Computed values

crystal; symmetry; system; theory; remark; result; experiment
Pt2Mo-type MoNi2; Immm, #71; +2% (001) biaxial strain, out-of-plane dimension fixed; DFT (PBEsol); -; "average DOS within approximately ±0.2 eV of the Fermi level 0.738 states/eV per atom; Fermi-surface average of vF 3.815 10⁵ m/s; strain energy per atom 16.37 meV/atom; avg. in-plane stress (+ = tension) 10.84 GPa"; -
GaB3PSb2As; Pm, #6; -; DFT-LDA; -; average DOS within approximately ±0.2 eV of the Fermi level 0.141 states/eV per atom; -
NiAl; R-3m, #166; (0001) plane strained biaxially by +1.6%; DFT (PBEsol); -; "average DOS within approximately ±0.2 eV of the Fermi level 0.402 states/eV per atom; Fermi-surface average of vF 6.401 10⁵ m/s"; -
GaAlCO; P3m1, #156; at 15 gigapascals; DFT-LDA; doubtful: the average over energy may be far from the value at the Fermi level itself, and can even change the other way; average DOS within approximately ±0.2 eV of the Fermi level 0.110 states/eV per atom; -
Pt2CuAl; P4/mmm, #123; uniaxially strained by -1.5% along [110]; DFT (PBE); -; "average DOS within approximately ±0.2 eV of the Fermi level 0.202 states/eV per atom; Fermi-surface average of vF 5.385 10⁵ m/s; strain energy per atom 2.197 meV/atom; axial stress under uniaxial loading (tensile positive) -3.834 GPa"; -
Fe2Ni; I4/mmm, #139; -; WC; -; "average DOS within approximately ±0.2 eV of the Fermi level 0.820 states/eV per atom; Fermi-surface average of vF 3.551 10⁵ m/s; spin polarisation in the vicinity of the Fermi level -30.91 %; highest spin moment of any atom 2.524 μ_B"; -
SnSi3C2Ge2; Pmm2, #25; -; r2SCAN meta-GGA; -; average DOS within approximately ±0.2 eV of the Fermi level 0.198 states/eV per atom; -
Pb2ZrNbO6; Fm-3m, #225; strained +1.5% in shear between [110] and [001]; AM05; -; average DOS within approximately ±0.2 eV of the Fermi level 0.361 states/eV per atom; -
YNb; R-3m, #166; -; LAK; -; "average DOS within approximately ±0.2 eV of the Fermi level 1.166 states/eV per atom; Fermi-surface average of vF 4.390 10⁵ m/s; energy difference ΔE with respect to the Cm phase 202.1 meV/atom"; -
CSi2; P3m1, #156; -; BLYP; -; average DOS within approximately ±0.2 eV of the Fermi level 0.142 states/eV per atom; -
FeNi3; P4/mmm, #123; -; vdW-DF2; -; "average DOS within approximately ±0.2 eV of the Fermi level 1.129 states/eV per atom; Fermi-surface average of vF 2.831 10⁵ m/s; spin polarisation in the vicinity of the Fermi level -70.44 %; highest spin moment of any atom 2.572 μ_B"; FeNi3 (Pm-3m): ordered moment = 3 μB (for Fe, ordered alloy, approximate value, neutron scattering)
RhSi; P21/c, #14; -1.5% (100) biaxial strain, out-of-plane dimension fixed; DFT (PBE); doubtful; "average DOS within approximately ±0.2 eV of the Fermi level 0.078 states/eV per atom; strain energy per atom 9.790 meV/atom"; -